Calculated properties

ErSeF [P4/nmm] / SOGGA / density of electronic states g(E) within roughly 0.2 eV on either side of the Fermi level 2.282 states/eV per atom / spin polarization near EF -87.46 % / maximum spin magnetic moment on a single atom 2.660 Bohr magnetons